First-principles data

α-cristobalite SiO2(101) with 4.9 single silanols per nm², band of the umbrella of CH3 bonded to N (2 modes per cell) at the reacting site after the step O-HfCl3* + Me2NNH2 → O-HfCl2(NHNMe2)* + HCl (earlier: HfCl4 binds at O-H and loses Cl as HCl), 1.6 nm² cell | r²SCAN+rVV10 (remark: such values missed their lab check in r2SCAN+rVV10; the product may have lower forms) | harmonic wavenumber of the lowest mode in the band 1417 cm-1 | harmonic vibrational frequency of the band's highest mode 1448 cm-1